crystal; space group; system; method; remark; result
isolated Ni atom on TiN(111) precovered with 1 ML of NH at the next-layer N positions; -; -; RPBE; "the same calculation in r2SCAN+rVV10 missed its lab check on metal adatoms; an idealized termination"; adatom binding energy relative to the free atom (negative = bound) -2.317 eV
amorphous InGaZnO4 quenched at 3 K/ps; -; "O atom (bonded to 3 In and 1 Zn; 3.21 Å from the defect) at interstitial H (charge -1; as a hydroxyl; nearest metals Ga at 2.4 Å, Zn at 2.5 Å, Zn at 2.6 Å, In at 2.7 Å and In at 2.8 Å)"; r²SCAN; "such values missed their lab check; a learned potential made the glass; metals trap two of the electrons, and in HSE06 such forms are almost never as stable as charge +1; includes a lasting rearrangement of the glass"; "C_Q (e²qQ/h) of ¹⁷O 1.66 MHz; quadrupolar asymmetry parameter ηQ 0.68"
a-Al2O3 with OH coverage of 7.2 nm⁻²; -; "F atom (in a molecule with no bond to the surface; bonded to S; F-S 1.57 Å) of intact adsorbed SF4, coverage 0.90 per nm²"; HSE06 ΔSCF on r2SCAN+rVV10 geometries; "its lab check passed, but had no case like this; one small patch, and a learned potential made the glass; the surface is metastable, as it has a lower form; partly dissociated, with a bond stretched by over 18%; at best metastable, as a reacted form is lower; less sure, as electrons probably drifted into a level that the hole pulls down"; F 1s binding energy (referenced to the vacuum level of the adsorbate-free surface, calibrated to one measured line) 694.15 eV
fcc Rh(111)/bcc W(110)/fcc Rh(111) trilayer with a spacer 2 atomic planes thick; -; listed from the bottom up, matched at 6:5:6 surface cells, strained by up to 2.6%, each crystal's close-packed rows turned from the last one's by 19° then 19°, the two leads aligned; r2SCAN + Landauer transport; "this method missed its lab check on sharp joins of pure metals; an idealized interface; it has moments that may be an artifact"; "area-normalized resistance 1.35 fΩ m²; mean probability of electron backscattering at the interface 75.1 %; area-normalized Landauer conductance 0.5570 ×10¹⁵ S/m²"
*PFO → *PF + *O over Ir(111); -; -; RPBE//rev-vdW-DF2; -; transition-state energy relative to the adsorbed reactant 1.69 eV
β-silicon nitride; P6_3/m, no. 176; C-C pair (C_Si–C_Si), charge -1, spin 1/2, about C1 symmetry; HSE06; this charge is never the stable one; "total carbon spin population 0.68 electrons; total nitrogen spin population 0.20 electrons; total silicon spin population 0.12 electrons"
the gas-phase dissociation CH3CO → CMe + O; -; parent molecule: acetyl radical; PBE0-D3(BJ)//ωB97X-D3(BJ); not checked against measurements; bond dissociation energy at 0 K 7.85 eV
cubic diamond (carbon); -; substitutional Hf impurity (Hf_C), with the pure elements as reservoirs; r2SCAN with HSE06 band edges; "not converged with the cell's size; not checked against measurements"; "E_form (EF at midgap) 13.15 eV; most stable charge state with the Fermi level at midgap 0.00 e"
pristine wurtzite ZnO(10-10); -; ligand transfer O* + SO2Cl2 → O-SO2Cl* + Cl*, which hands Cl to a top Zn atom (originally bonded to 3 O), 1.34 nm² cell; rev-vdW-DF2//r2SCAN+rVV10; not checked against measurements; "reaction barrier with respect to the adsorbed reactant 0.37 eV; transition state energy with respect to the separated reactants -0.21 eV; reverse reaction barrier 2.42 eV; max_(i<j) (Ej − Ei) along the reaction path 0.37 eV"
C6H6* on W(110); -; 1.78 nm² cell; rev-vdW-DF2; a forced packing, past saturation; "work function at an adsorbate density of 3.9 nm⁻² 3.48 eV; average Bader charge per adsorbate at a coverage of 3.9 nm⁻² -1.04 e"
F interstitial in an amorphous In-Zn mixed oxide (In:Zn = 2:1 by moles of metal); -; Fermi level at the conduction band minimum, against ½F2; DD-PBE0; "a learned potential made the glass; not checked against measurements"; σ of the defect formation energy E^f over all sampled sites for q = -1 0.29 eV
gaseous SiCl2(SMe2); -; name: dichloro(dimethyl sulfide)silicon; ωB97X-D3(BJ); -; zero-point energy 2.227 eV
CO-covered Si-terminated C54-TiSi2(111); -; 1.36 nm² cell; rev-vdW-DF2; the surface itself rearranges; "work function at an adsorbate density of 8.8 nm⁻² 5.67 eV; average Bader charge per adsorbate at a coverage of 8.8 nm⁻² -0.44 e; work function at an adsorbate density of 11.0 nm⁻² 5.54 eV; average Bader charge per adsorbate at a coverage of 11.0 nm⁻² -0.48 e; work function at an adsorbate density of 13.2 nm⁻² 5.29 eV; average Bader charge per adsorbate at a coverage of 13.2 nm⁻² -0.59 e"
gas-phase reaction TeMe(vinyl) → TeMe + vinyl; -; -; ωB97M-V//PBE0-D3(BJ) in PySCF; "not checked against measurements; spin-orbit coupling is treated only roughly"; BDE at 298 K 253.5 kJ mol⁻¹
IrGa2; Cmcm; r2SCAN structure, axes a < c < b; r2SCAN + spin-orbit coupling + Boltzmann transport with a constant relaxation time; "the same calculation in r2SCAN missed its lab check on Hall coefficients for a constant mean free path; the mean Hall coefficient's sign depends on the scattering that is assumed; so anisotropic that a polycrystal's value can lie far from the mean"; "weak-field ordinary Hall coefficient at 295 K with the magnetic field along the a axis -7.21 ×10⁻¹⁰ m³/C; normal Hall coefficient at 295 K (low field along b, negative for n-type conduction) 3.28 ×10⁻¹⁰ m³/C; weak-field ordinary Hall constant at 295 K for a c-axis field (positive if hole-like) 2.59 ×10⁻¹⁰ m³/C; ordinary ⟨RH⟩ (295 K, B → 0, orientation average) -0.445 ×10⁻¹⁰ m³/C"
gaseous Ge(dmamp)⁺; -; singlet, cation of: (1-dimethylamino-2-methyl-2-propoxo)germanium; ωB97X-D3(BJ); -; "germanium–oxygen distance 1.735 Å; germanium–nitrogen distance 2.090 Å; ∠N–Ge–O 86 degrees"